First-principles data

r2SCAN+rVV10 gives Ba6PSe2I3 [C2/m] an average QTAIM charge of Ba of 1.30 e, an average QTAIM charge of P of -2.00 e, an average QTAIM charge of Se of -1.53 e and an average QTAIM charge of I of -0.90 e.
r2SCAN+U predicts that Na4PuMo4O16 [I4_1/a] has an average QTAIM charge of Na of 0.90 e, an average QTAIM charge of Pu of 2.65 e, an average QTAIM charge of Mo of 2.77 e and an average QTAIM charge of O of -1.08 e.
r2SCAN gives La4Pb3 [I-43d] an average QTAIM charge of La of 1.37 e and an average QTAIM charge of Pb of -1.83 e.
r2SCAN+rVV10 gives lithium tartrate [C2] an average QTAIM charge of Li of 0.90 e, an average QTAIM charge of H of 0.36 e, an average QTAIM charge of C of 1.14 e and an average QTAIM charge of O of -1.30 e.
r2SCAN predicts that BaSrY4O8 [Pmc2_1] has an average QTAIM charge of Ba of 1.51 e, an average QTAIM charge of Sr of 1.58 e, an average QTAIM charge of Y of 2.19 e and an average QTAIM charge of O of -1.48 e.
r2SCAN gives BaCu3Zn2 [Cmcm] an average QTAIM charge of Ba of 1.19 e, an average QTAIM charge of Cu of -0.37 e and an average QTAIM charge of Zn of -0.04 e.
r2SCAN gives BaAu2InGe [P4/nmm] an average QTAIM charge of Ba of 1.32 e, an average QTAIM charge of Au of -0.88 e, an average QTAIM charge of In of 0.35 e and an average QTAIM charge of Ge of 0.09 e.
r2SCAN predicts that Mg8Au2In3 [Cmmm] has an average QTAIM charge of Mg of 1.46 e, an average QTAIM charge of Au of -3.40 e and an average QTAIM charge of In of -1.62 e.